- CdMnTe$_2$ [No. 123]: DFT (PBE) (remark: not the ground state) near-Fermi-level density of states (DOS, window half-width ≈ 0.2 eV) 0.297 states/eV per atom, mean carrier speed at the Fermi energy 5.624 10⁵ m/s, spin polarization around the Fermi energy 49.05 %, maximum atom-resolved spin moment 4.297 Bohr magnetons, relative energy E$_{rel}$ (reference: P$\bar{3}$m1 structure) 20.26 meV atom⁻¹
- W$_2$Mo$_2$S$_5$Se$_3$ [No. 156], +3.6% biaxial strain in the (0001) plane, other dimensions held: rVV10 (remark: without LO-TO splitting) maximum zone-center phonon frequency (no LO-TO splitting) 399 cm^-1
- face-centered cubic Pd: DFT (PBE) second-order elastic constant C$_{44}$ 64.79 GPa, Hill-averaged Poisson ratio 0.382, longitudinal sound velocity v$_l$ (polycrystalline) 4.423 km/s, v$_t$ (polycrystal) 1.934 km/s, elastic Debye temperature θ$_D$ 261.9 K [measured: C44 71.2 GPa (0 K, adiabatic), Poisson's ratio 0.394 (fcc, 298 K, annealed), longitudinal speed of sound 4540 m/s (fcc, 293 K), transverse speed of sound 1.9 km/s (fcc), Debye temperature 275 K]
- Cs$_3$Bi [No. 225]: r2SCAN meta-GGA hole effective mass m$_h$* harmonically averaged over directions 0.779 mₑ
- TiGaP [No. 189]: DFT (PBEsol) near-Fermi-level density of states (DOS, window half-width ≈ 0.2 eV) 0.703 states/eV per atom
- YSc$_3$AlN$_5$ [No. 8], +1% biaxial strain in the (010) plane: PET-OMat-S+D3(BJ) (machine-learned potential) strain energy 2.432 meV atom⁻¹, ⟨σ$_∥$⟩ (tension positive) 3.300 GPa
- Li$_4$SnSiP$_4$ [No. 38], at 12 GPa: DFT (PBEsol) cell volume per atom 15 Å³ per atom
- CoNi$_3$ [No. 194]: DFT-LDA near-Fermi-level density of states (DOS, window half-width ≈ 0.2 eV) 1.546 states/eV per atom, spin polarization around the Fermi energy -78.35 %, maximum atom-resolved spin moment 1.670 Bohr magnetons [measured: CoNi3 (Fm-3m): ordered moment 1.9 μB (for Co, neutron diffraction)]
- FeSi [No. 194], started as NiAs type: DFT (PBE) (remark: doubtful) cell volume per atom 12 Å³ per atom
- Ca$_4$AsI$_5$ [No. 139]: PBE+D3(BJ) hole effective mass m$_h$* harmonically averaged over directions 0.705 mₑ
- CaSnS$_2$ [No. 65]: r2SCAN meta-GGA enthalpy of formation -1.4 eV atom⁻¹
- LuCu$_2$Li [No. 225]: r2SCAN meta-GGA (remark: doubtful: it includes the strain energy of another functional's geometry) enthalpy of formation -0.1 eV atom⁻¹